{"compound": "Rb2AuBr", "space_group": "P4/mmm, tetragonal", "method": "GGA-PBEsol", "calculated E_g [eV]": 1.44}
{"compound": "LaPdZn2Al", "space_group": "Imm2", "method": "r²SCAN", "minimum optical phonon frequency ω_min at the Γ point (imaginary modes negative) [cm⁻¹]": 76.39}